Computed values

interstitial N at the Σ11 (113)[1-10] symmetric tilt grain boundary in L12 Al3Sc, one solute atom per 1.11 nm² by DFT-PBEsol (remark: not checked against measurements) -> E_seg,min (bulk interstitial reference in Al3Sc, negative = bound) -0.56 eV
dissociation of OsO⁻ into Os⁻ and O in the gas phase by ωB97M-V//ωB97X-D3(BJ) (remark: not checked against measurements) -> reaction energy for dissociation at 0 K 6.07 eV
the reaction SiF2I2* → SiF2I* + I* on Si-terminated IrSi(011) (axes b < a < c) by RPBE//rev-vdW-DF2 -> apparent activation energy relative to the gas-phase reactant 0.58 eV
gas-phase reaction PtCl2(tmeda) → PtCl(tmeda) + Cl, tmeda: tetramethylethylenediamine by a collision-limit estimate on ωB97M-V//PBE0-D3(BJ) (remark: not checked against measurements) -> upper bound on log10(k∞/s⁻¹) at 200 °C -25.0, upper bound on log10(k∞/s⁻¹) at 300 °C -17.5, upper bound on log10(k∞/s⁻¹) at 400 °C -12.3
O vacancy in the interfacial region of orthorhombic Hf0.5Zr0.5O2(100) on amorphous SiO2, site bonded to 2 Hf and 1 Zr, 5.7 Å on the orthorhombic Hf0.5Zr0.5O2 side of interface 2 by HISS (remark: one site in one model; a nearby site is lower; a lower state of another sort isn't counted; the same calculation in HSE06 missed its lab check) -> spacing of the (q/q−1) and (q+1/q) charge transition levels, U_eff = ε(q/q−1) − ε(q+1/q), at q = 0 1.17 eV
HF + GaCl2(AsH2)(H2O) reaction yielding AsH3 + GaFCl2(H2O) in water, 1 mol dm⁻³ in pure water, undissociated forms, no explicit solvent by PBE0-D3(BJ)/SMD//B3LYP-D4 (remark: checked against only a few measurements; the continuum hydrates HF too weakly) -> G(products) − G(reactants) at 25 °C -19.8 kJ mol⁻¹
(2×1)-reconstructed Si(100) surface with each dimer capped by one NH2 and one H and all NH2 on the same side of the row, band of the Hf-Cl stretch of Cl bonded to Hf (mixed with the motion of the slab's own bonds; the higher in wavenumber of 2 such; one mode per cell) at the reacting site after the step N-H* + HfCl4 → N-HfCl3* + HCl, cell area 1.2 nm² by rev-vdW-DF2 (remark: not checked against measurements; the product may have lower forms; less sure, as it couples to atoms that were held) -> IR band intensity per simulation cell (electric field along the surface normal) 28 km/mol
ordered Hf0.5Zr0.5O2 (No. 7), S at the O position (SO), polar orthorhombic phase, Hf and Zr in alternate (001) planes, charge 0, on the O site with 2 Hf at 2.04 to 2.14 Å and 1 Zr at 2.17 Å, atom: Hf with 6 O at 2.06 to 2.24 Å and 1 S at 2.35 Å, 2.4 Å from the defect by r2SCAN ΔSCF (remark: such values missed their lab check, which had only other elements; the frozen core may make Hf's shifts 10 to 20% too large) -> Hf 4f core-level shift relative to the perfect crystal -0.40 eV, initial-state term of ΔEB(Hf 4f) (defective minus perfect crystal) -0.25 eV, ΔEB(Hf 4f) due to final-state effects (vs. the pristine host) -0.15 eV
monoclinic zirconium dioxide by DFT-r2SCAN (remark: the longest shear waves are probably too slow) -> angle-averaged slow transverse acoustic (STA) wave speed 3.60 km s⁻¹, speed of sound of the fast TA branch averaged over all directions 4.37 km s⁻¹
organosilicate glass (SiCOH) with one methyl group to three Si (modelled as Si30C10O55H30), one HCl molecule by rev-vdW-DF2 on r2SCAN+rVV10 geometries (remark: not checked against measurements; the glass is a bond-switching model; in some cells one of the path's saddles is unconfirmed, so the barrier may be too low, or the top is approximate, as no saddle converged, or what the saddle joins is unconfirmed, or a lower path may be missing) -> median permeation activation energy EP (5 cells, maximum along the most favorable pathway through the glass, measured from the free gas) 0.40 eV, migration barrier from the lowest-energy site to the highest saddle point on the most favorable path through the glass, median across 5 simulation cells 0.82 eV
hydrogenated amorphous silicon carbide (SiC:H) with 42% H (modelled as Si40C44H60), reaction Si-Si + H2 → Si-H + H-Si of one molecule with one Si-Si bond, at one 2.49 Å bond picked for a low product, with the attacked Si bonded to 3 C and 1 Si, and the leaving Si to 1 H, 2 C and 1 Si at angles of 96°, 107° and 119° to the bond, before the molecule comes by r2SCAN+rVV10 (remark: the glass is a bond-switching model) -> atoms-in-molecules (AIM) charge on the Si undergoing attack 1.84 e, Bader effective charge of the departing Si atom 2.13 e
a-Al2O3 slab with 7.2 surface OH per nm², reaction [C4H9O3P]H* + MoO2Cl2 → [C4H9O3P]MoOCl2(OH)* at a full inhibitor layer of butylphosphonic acid (bound by BuPO3H2 + OH* → PC4H10O3* + H2O; 5.4 per nm²), 1.11 nm² supercell by ωB97M-V//r2SCAN+rVV10 (remark: not checked against measurements; one patch of a glass that a learned potential made; the reference layer relaxed to a lower form; the slab has a lower form) -> final-state energy with products adsorbed, relative to reactants at infinite separation -0.03 eV
amorphous InGaZnO4, Zn atom (bonded to 4 O; 3.81 Å from the defect) at an O vacancy holding one H (charge +1; as H on metal; the missing O was bonded to 1 In and 3 Ga; nearest metals Ga at 2.0 Å, Ga at 2.3 Å, Ga at 2.4 Å, In at 2.5 Å and Ga at 3.7 Å) by DFT-r2SCAN (remark: not checked against measurements; a learned potential made the glass; without the cell's charged background, about 0.2 eV higher per unit of positive charge; with the core hole its sign may differ) -> Zn 1s BE shift (initial state only) vs. mean Zn BE of the defect-free film 0.04 eV, initial-state Zn 1s core-level binding energy shift relative to the same atom in the defect-free structure 0.00 eV
cubic Sc2O3 (Ia-3), vacancy of O, charge 0 by DFT-r2SCAN (remark: leaves out electrons in basins with no nucleus) -> Bader charge on a single O atom at 3.4 Å from the defect centre -1.38 e, Bader charge on a single O atom at 3.5 Å from the defect centre -1.39 e, Bader charge on a single O atom at 3.6 Å from the defect centre -1.38 e, Bader charge on a single O atom at 4.2 Å from the defect centre -1.38 e
trigonal tellurium (No. 152), Mo interstitial (Mo_i) by DFT-HSE06 (remark: an unsure finite-size correction; a lower state may be missing; a charge may not be stable; this method missed its lab check on levels) -> ZPL energy for electron capture by the +1 charge state 0.36 eV, lattice relaxation energy for electron capture by the +1 charge state 0.26 eV, average phonon energy ⟨ħω⟩ for electron trapping at a defect of charge +1 10 meV, Huang–Rhys factor S (lower bound, electron capture, q = +1) 26.3, classical energy barrier to non-radiative electron capture by the defect in charge state +1 0.01 eV
thermal ALD of rhodium films on Rh(111) from RhF6, with CH3CH(CH3)OH as the second reactant, doses: 10 Pa for 2 s then 100 Pa for 10 s, with 5 s purges by a mean-field microkinetic model on rev-vdW-DF2 (worse than guessing on published processes) (remark: this model missed its lab check; saturation is unsure, as dense layers rebuild the surface; no growth of Rh, with solid RhF3 favoured; that may be false, as this functional puts deposition too far uphill; the outcome rests on a by-product's vapour pressure, which is very unsure) -> net Rh loading per cycle at T = 100 °C 0.00 atoms/nm²
bare C54-TiSi2(001), tetrakis(dimethylamido)hafnium adsorbed on a full inhibitor layer of (dimethylamino)trimethylsilane (bound by SiMe3(NMe2) → SiC3H9* + C2H6N*; 1.3 per nm²), less one molecule per cell,, 1.57 nm² cell by optB88-vdW//r2SCAN+rVV10 (remark: not checked against measurements; the inhibitors move aside, over an unknown barrier; the slab has a lower form) -> adsorption energy for molecular (undissociated) adsorption, negative if favorable -2.83 eV
a-SiO2 slab with 4.1 surface OH per nm², MoO2Cl2 adsorbed on a full inhibitor layer of trimethoxy(propyl)silane (bound by Si(nPr)(OMe)3 + H* → SiC5H13O2* + CH4O; 2.8 per nm²), 1.45 nm² periodic slab, gas held at 10 Pa by transition-state theory on rev-vdW-DF2//r2SCAN+rVV10 (remark: not checked against measurements; one patch of a glass that a learned potential made; the slab has a lower form; with estimated vibrations) -> lg θeq for molecular adsorption at 400 °C, with no reactions considered -10.8
one Ag atom on free-standing monolayer 1H-WS2 with O in place of one S of the upper face, where it lands from below by r2SCAN+rVV10 -> q_Bader(Ag) 0.20 e, Hirshfeld spin population of Ag, N↑ − N↓ 0.55 Bohr magnetons, spin moment of the whole cell (N↑ − N↓) 1 Bohr magnetons, nearest-neighbour Ag–S distance 2.75 angstrom
the gas-phase dissociative ionization e⁻ + SiH2(nPr) → SiH(nPr)⁺ + H + 2 e⁻ by ωB97M-V//ωB97X-D3(BJ) (remark: not checked against measurements) -> 0 K thermochemical threshold energy 10.60 eV
rutile germania (No. 136), H-Al pair (H_i–Al_Ge), most favourable atomic arrangement for each defect charge by DFT-r2SCAN (remark: not checked against measurements) -> relaxation volume in charge state 0 2.0 Å^3, dE_f/dε for biaxial strain in the (001) plane, tension positive, q = 0 -58 meV/%, lowest slope of formation energy vs. tensile strain among defect orientations, uniaxial stress along [100], charge 0 -52 meV/%, strain derivative of the defect formation energy for uniaxial stress along [100] (tensile strain positive), charge state 0, maximum over defect orientations 21 meV/%
the Ru-rich antiphase boundary on (2 1 0) with displacement vector 1/2[1 -1 1] in CsCl-type RuAl by PBEsol + Landauer transport (remark: the same calculation in r2SCAN missed its lab check on pure metals' clean boundaries) -> AR 1.78 fΩ m², 1 − T̄ (T̄ = mean electron transmission probability) 70.3 %, Landauer conductance divided by cross-sectional area 0.3948 ×10¹⁵ S/m²
CoSi (cobalt monosilicide) (No. 198), random distribution of interstitial nitrogen, 12.0 defects per 100 lattice sites by r2SCAN on PBEsol geometries (remark: run without spin, though such a defect may be magnetic; not fully relaxed) -> approximate percentage of the projected density of states at EF on Co atoms 92 %, approximate percentage of the projected density of states at EF on Si atoms 5 %, approximate percentage of the projected density of states at EF on N atoms 4 %
gas-phase ligand-exchange reaction SiH2I2 + AlH3 → SiH3I + AlH2I by transition-state theory with Eckart tunneling on PW6B95-D3(BJ)//ωB97X-D3(BJ) (remark: not checked against measurements; overstated, as the saddle lies below the reactants) -> log10(k∞/cm³ molecule⁻¹ s⁻¹) at 100 °C -12.5, log10(k∞/cm³ molecule⁻¹ s⁻¹) at 200 °C -12.7, log10(k∞/cm³ molecule⁻¹ s⁻¹) at 300 °C -12.8, log10(k∞/cm³ molecule⁻¹ s⁻¹) at 400 °C -12.8
wurtzite ZnO with Mg on 16.7% of the cation sites, (0001) film at +3% biaxial strain, one quasi-random Zn40Mg8O48 cell, single domain by DFT-r2SCAN (remark: the same calculation in r2SCAN+rVV10 missed its lab check) -> d33,f along the film normal 13.43 pm/V
RuO(a) → Ru(a) + O(a) dissociation step on the Ru(10-11) facet by harmonic transition-state theory on rev-vdW-DF2 (remark: this method missed its lab check on barriers) -> log10 k_fwd (s⁻¹) at 200 °C 10.7, log10 k_fwd (s⁻¹) at 300 °C 11.2, log10 k_fwd (s⁻¹) at 400 °C 11.4, log10 of the backward rate constant in site⁻¹ s⁻¹ at 300 °C and unit coverages 8.4
gas-phase protolysis CoCp(CO)2 + HCl → CoCl(CO)2 + CpH by PBE0-D3(BJ)//ωB97X-D3(BJ) (remark: the same calculation in ωB97M-V missed its lab check on activation energies) -> activation enthalpy ΔH‡ at 298 K for the singlet pathway from isolated reactants 110.0 kJ mol⁻¹
CoSi2 (cobalt disilicide) (No. 225), CaF2 prototype, biaxial strain εxx = εyy > 0 with σzz = 0, z normal to (110) by DFT-r2SCAN (remark: past the first instability in r2SCAN) -> dilatation (V − V0)/V0 at ε_biaxial = 6% 4.7 %, dilatation (V − V0)/V0 at ε_biaxial = 8% 5.5 %, dilatation (V − V0)/V0 at ε_biaxial = 10% 6.9 %, dilatation (V − V0)/V0 at ε_biaxial = 12% 8.4 %, dilatation (V − V0)/V0 at ε_biaxial = 13.5% 9.4 %, dilatation (V − V0)/V0 at ε_biaxial = 13.8% 9.4 %
rock-salt titanium carbide (No. 225), Ge at the Ti position (GeTi) by DFT-PBEsol (remark: not checked against measurements) -> isotropic elastic dipole (positive for lattice expansion) 1.4 eV
Ru2Si (No. 62), off-center O_Ru, Ru site, Wyckoff 4c, nearest neighbor Si, dNN = 2.45 Å by RPBE (remark: not checked against measurements) -> formation energy above that of the most favorable O site, at the Ru-rich extreme where the formation energy of a native defect falls to zero 0.42 eV, formation energy above that of the most favorable O site, at the Si-rich extreme where the formation energy of a native defect falls to zero 0.00 eV, formation energy relative to the most stable O site, at the midpoint of the chemical potential range 0.09 eV
diamond-cubic Ge (Fd-3m), O on Ge's site, charge -2, O relaxed off the site, like an interstitial beside a vacancy, no free-carrier scattering, 1e20 defects/cm³ by HSE06 (partly with r2SCAN force constants) + T-matrix and Boltzmann transport (remark: the same calculation in r2SCAN missed its lab check on dopants that give free carriers; rough, as its electronic state depends on the k-points; rough, as an atom is too loosely held to be harmonic; rough, as it relaxed to another structure than r2SCAN's; that move may be an artifact of one k-point) -> lattice thermal conductivity κL at room temperature for a boundary mean free path of 20 nm 5.56 W/(m·K), lattice thermal conductivity κL at room temperature for a boundary mean free path of 100 nm 8.93 W/(m·K), lattice thermal conductivity κL at room temperature for a boundary mean free path of 1000 nm 13.1 W/(m·K)
disordered RuO2 layer on Ru(0001), with 3.8 OH per nm² (a model of ruthenium's native oxide), reaction Ru(tmm)(CO)3 → Ru(tmm)(CO)2* + CO* (and then CO leaves to the gas; Ru(tmm)(CO)3 = tricarbonyl(trimethylenemethane)ruthenium), 1.57 nm² cell by rev-vdW-DF2//r2SCAN+rVV10 (remark: r2SCAN+rVV10 missed its lab check on barriers; its electronic state is in doubt; one patch of a glass that a learned potential made) -> TS energy relative to separated reactants 0.51 eV